Calculated properties

the gas-phase reaction WCl(NMe2)5 → WCl(NMe2)4 + NMe2
functional: ωB97M(2)//PBE0-D3(BJ)
remark: not checked against measurements
bond dissociation enthalpy, ΔH_298: 214.2 kJ mol⁻¹

gas-phase reaction AlH2Br → AlH2 + Br
functional: PBE0-D3(BJ)
remark: not checked against measurements
bond dissociation enthalpy, ΔH_298: 422.2 kJ mol⁻¹
reaction entropy ΔSr (298 K, 1 bar): 124 J/(mol K)

gas-phase reaction ScCl2(NH2) → ScCl2 + NH2
functional: PBE0-D3(BJ)
remark: not checked against measurements
bond dissociation enthalpy, ΔH_298: 413.9 kJ mol⁻¹
reaction entropy ΔSr (298 K, 1 bar): 153 J/(mol K)

gas-phase reaction Ir(allyl)(chd) → Ir(chd) + allyl, chd: 1,3-cyclohexadiene
functional: CCSD(T)//PBE0-D3(BJ)
remark: not checked against measurements; the program warned about an electronic state
bond dissociation enthalpy, ΔH_298: 400.8 kJ mol⁻¹

gas-phase reaction Ge(SMe)4 → Ge(SMe)3 + SMe
functional: r²SCAN-D4//PBE0-D3(BJ)
remark: not checked against measurements
bond dissociation enthalpy, ΔH_298: 282.4 kJ mol⁻¹

gas-phase reaction SnMe2F2 → SnMe2F + F
functional: ωB97M-V//PBE0-D3(BJ)
bond dissociation enthalpy, ΔH_298: 506.4 kJ mol⁻¹
Gibbs energy change on reaction at 298 K and 1 bar: 464 kJ mol⁻¹
Gibbs energy change on reaction at 500 K and 1 bar: 434 kJ mol⁻¹
Gibbs energy change on reaction at 700 K and 1 bar: 404 kJ mol⁻¹

the gas-phase reaction InH2(iBu) → InH2 + iBu
functional: CCSD(T)//PBE0-D3(BJ)
remark: not checked against measurements
bond dissociation enthalpy, ΔH_298: 258.4 kJ mol⁻¹

gas-phase reaction WBr4 → WBr3 + Br
functional: PBE0-D3(BJ)
bond dissociation enthalpy, ΔH_298: 313.0 kJ mol⁻¹
reaction entropy ΔSr (298 K, 1 bar): 141 J/(mol K)